Q: What does DFT-r2SCAN give for Pt on Si's site at the 90° Shockley partial in Si (space group Fd-3m) (Burgers vector 1/6⟨112⟩, line along ⟨110⟩, glide plane (111), core structure: glide set, with the single-period reconstruction, one defect per 15.4 Å of line) (remark: this method missed its lab check)?
A: The binding energy to the dislocation (positive if they attract, charge 0) is 1.54 eV and the binding energy to the dislocation (positive if they attract, charge -1) is 1.56 eV.